At the r2SCAN+U shifted to the HSE06 gap level, F6In2MgV in #225 shows a direct absorption at 589 nm of 0.00 per μm and an efficiency of an ideal solar cell 0.5 μm thick by direct absorption of 1.5 %.